Formula  Method  Remark  Computed Tauc gap [eV]  n (λ = 633 nm)
glassy 66.7SiO2·17.3B2O3·16P2O5  r2SCAN with HSE06's shift  a learned potential made the glass  7.65  1.488